compound	system	theory	remark	result
bond-breaking step Al(C$_2$H$_5$)$_2$* → Al(C$_2$H$_5$)* + C$_2$H$_5$* on η2-CuAl(001) (b < c < a) terminated in Al/Cu	-	r2SCAN+rVV10//rev-vdW-DF2	this method puts whole depositions too far uphill	reaction energy at infinite separation of the adsorbed species -0.01 eV
CHCHCH* → C$_2$H$_2$* + CH* on Pt(111)	-	optB88-vdW//rev-vdW-DF2	not checked against measurements	reaction energy at infinite separation of the adsorbed species -0.41 eV
Ru(10$\bar{1}$0) bearing 4.4 terrace F per nm²	etch step *RuF4 + *F → RuF5(g) (the Ru is an adatom, and takes F from the terrace), lateral cell area of 0.92 nm²	rev-vdW-DF2//r2SCAN+rVV10	not checked against measurements; its electronic state is in doubt; other bonds change too; r2SCAN+rVV10's magnetism here may be an artefact	reaction energy excluding product desorption 0.15 eV
*AlHF → *AlH + *F on the Al/Ru-terminated RuAl(110) facet	-	optB88-vdW//rev-vdW-DF2	this method puts whole depositions too far uphill	reaction energy at infinite separation of the adsorbed species 1.34 eV
Si(100) 2×1 with both atoms of every dimer bearing one Cl	etch step F(g) → F (on its neighbour Si), with the surface's Si-Si (the named bond) parted (the first reaction of F• near the Si-Si dimer bond of (*Si)2(*SiCl)SiCl), lateral cell area of 1.18 nm²	RPBE//r2SCAN+rVV10	not checked against measurements	reaction energy from the separated reactants to the product -3.21 eV
reaction SiHCl$_3$* → SiHCl$_2$* + Cl* on Si-terminated tetragonal WSi$_2$(112) precovered with 4.8 CH$_3$ per nm²	simulation cell of 1.24 nm² in the surface plane	rev-vdW-DF2	not checked against measurements; the surface itself rearranges; the layer rearranges into a higher form than its reference, and a lower one may exist	reaction energy at infinite separation of the adsorbed species 0.31 eV
bare AlN(11$\bar{2}$0)	reaction Sc (adatom) + Al (top layer) → Sc (top layer) + Al (adatom) (an adatom's exchange into the top layer), 1.07 nm² slab cell	RPBE//r2SCAN+rVV10	not checked against measurements	reaction energy -1.38 eV
HI* → H* + I*, NiSi(111), Ni/Si-terminated, 6.0 I·nm⁻² pre-adsorbed	simulation cell of 1.16 nm² in the surface plane	RPBE//rev-vdW-DF2	not checked against measurements; an adsorbed state may be short-lived; the surface itself rearranges; the layer rearranges into a higher form than its reference, and a lower one may exist	reaction energy at infinite separation of the adsorbed species 0.25 eV
the reaction Al(CH3)Cl* → Al(CH3)* + Cl* on Al-terminated D023-ZrAl3(110)	-	rev-vdW-DF2	this method puts whole depositions too far uphill	reaction energy at infinite separation of the adsorbed species -0.05 eV
the reaction Ti(CH3)* + H* → Ti* + CH4* on Si/Ti-terminated C54-TiSi2(131) (axes a < b < c)	-	optB88-vdW//rev-vdW-DF2	this method puts whole depositions too far uphill	reaction energy at infinite separation of the adsorbed species 0.09 eV
hydrogenated amorphous silicon, with 10% H (modelled as H12Si108)	reaction Si-Si + CH3OH → Si-OCH3 + H-Si of one molecule with one Si-Si bond, at one 2.43 Å bond picked for a low product, with the attacked Si bonded to 4 Si, and the leaving Si to 4 Si at angles of 62°, 91° and 119° to the bond	rev-vdW-DF2 on r2SCAN+rVV10 geometries	the same calculation in r2SCAN+rVV10 missed its lab check on reaction energies; a learned potential made the glass; some cells of the glass have a lower form	energy of reaction from the separated gas molecule and glass, negative when energetically favored -1.17 eV
a-As$_2$Se$_3$	reaction Se-Se + HF → Se-F + H-Se of one molecule with one Se-Se bond, at one 2.35 Å bond picked for a low transition state, for a low product and as typical, with the attacked Se bonded to 1 Se and 1 As, and the leaving Se to 1 Se and 1 As at an angle of 101° to the bond	PBE0-D3(BJ) on r2SCAN+rVV10 geometries	the same calculation in r2SCAN+rVV10 missed its lab check on reaction energies; a learned potential made the glass; other bonds change too; the attacked bond doesn't fully break	energy of reaction from the separated gas molecule and glass, negative when energetically favored 1.31 eV
elementary step CH$_3$OH* → CH$_3$* + OH* on Mo(110) at an Cl precoverage of 8.9 nm⁻²	simulation cell of 1.12 nm² in the surface plane	r2SCAN+rVV10//rev-vdW-DF2	not checked against measurements; the layer rearranges into a higher form than its reference, and a lower one may exist	reaction energy at infinite separation of the adsorbed species -0.61 eV
bare MgO(100)	ligand transfer O* + PF5 → O-PF4* + F*, which hands F to a top Mg atom (originally bonded to 5 O), 1.41 nm² cell	RPBE//r2SCAN+rVV10	not checked against measurements; a halogen has also taken the site of a surface O	energy of reaction at the most stable site found, referenced to the separated reactants -1.79 eV
Al–CH$_3$ bond cleavage in Al(acac)(CH$_3$)$_2$* giving Al(acac)(CH$_3$)* + CH$_3$* on Rh(100)	acac: acetylacetonate	rev-vdW-DF2	this method puts whole depositions too far uphill	reaction energy at infinite separation of the adsorbed species -0.66 eV
the reaction Si3H8* → SiH3SiHSiH3* + H* on Ru/Si-terminated CsCl-type RuSi(110) precovered with 12.3 O per nm²	0.97 nm² cell	rev-vdW-DF2	not checked against measurements; the surface itself rearranges; the layer rearranges into a lower form than its reference; an adsorbed state may be short-lived; it may split as it lands; the layer has a lower arrangement that the search missed; the search may have missed a lower arrangement of the layer; may include a further rebuilding of the surface	reaction energy at infinite separation of the adsorbed species -0.48 eV
a-SiO_x with x = 1.5 (simulation cell: Si$_{44}$O$_{66}$)	reaction Si-O + HCl → Si-Cl + H-O of one molecule with one Si-O bond, one selected typical bond of 1.63 Å, first shell of 3 O and 1 Si around the attacked Si and 2 Si around the departing O, whose bond angle is 146°	PBE0-D3(BJ) on r2SCAN+rVV10 geometries	the same calculation in r2SCAN+rVV10 missed its lab check on reaction energies; the glass is a bond-switching model; the attacked bond doesn't fully break	energy of reaction from the separated gas molecule and glass, negative when energetically favored 1.13 eV
the reaction NiCl2* + H* → NiCl* + HCl* on Ni(111)	-	r2SCAN+rVV10//rev-vdW-DF2	this method puts whole depositions too far uphill	reaction energy at infinite separation of the adsorbed species 2.04 eV
reaction CH3OH* → CH3* + OH* on Ir(111) precovered with 1.9 (MeCp) per nm²	simulation cell of 1.61 nm² in the surface plane	r2SCAN+rVV10//rev-vdW-DF2	not checked against measurements	reaction energy at infinite separation of the adsorbed species -0.43 eV
reaction Cu(Me-amd)* + H* → Cu* + HMe-amd* on Al/Cu-terminated θ-CuAl2(101)	HMe-amd: N,N'-dimethylacetamidine, Me-amd: N,N'-dimethylacetamidinate	r2SCAN+rVV10//rev-vdW-DF2	this method puts whole depositions too far uphill	reaction energy at infinite separation of the adsorbed species 0.71 eV
Ni(CH$_3$N(CH$_3$)CH$_2$CHN(CH$_3$)CH$_3$)Cl$_2$* → NiCl$_2$* + CH$_3$N(CH$_3$)CH$_2$CHN(CH$_3$)CH$_3$* on the Al-terminated NiAl(100) surface	-	RPBE//rev-vdW-DF2	this method puts whole depositions too far uphill	reaction energy at infinite separation of the adsorbed species -0.39 eV
Si-rich hydrogenated amorphous silicon nitride (a-SiN:H, 13 at.% H, Si$_{52}$N$_{56}$H$_{16}$ supercell)	reaction Si-Si + HCl → Si-Cl + H-Si of one molecule with one Si-Si bond, at one 2.43 Å bond picked for a low transition state, with the attacked Si bonded to 1 H, 2 N and 1 Si, and the leaving Si to 3 N and 1 Si at angles of 91°, 98° and 145° to the bond	r2SCAN+rVV10	this method missed its lab check on reaction energies; the glass is a bond-switching model	energy of reaction from the separated gas molecule and glass, negative when energetically favored -0.28 eV
reaction of adsorbed N,N'-dimethylacetamidinate with adsorbed CH$_3$OH to give adsorbed N,N'-dimethylacetamidine and adsorbed CH$_3$O on Co(0001)	HMe-amd: N,N'-dimethylacetamidine, Me-amd: N,N'-dimethylacetamidinate	rev-vdW-DF2	not checked against measurements	reaction energy at infinite separation of the adsorbed species -0.40 eV
P2O5-SiO2 glass with an atomic ratio Si:P of 8:1 (model composition Si$_{32}$P$_4$O$_{74}$)	reaction P-O + HBr → P-Br + H-O of one molecule with one P-O bond, one 1.58 Å target bond screened for a low TS and a low product, attacked P coordinated by 4 O, leaving O coordinated by 1 P and 1 Si at 143° to the bond	r2SCAN+rVV10	this method missed its lab check on reaction energies; the glass is a bond-switching model	energy of reaction from the separated gas molecule and glass, negative when energetically favored -0.13 eV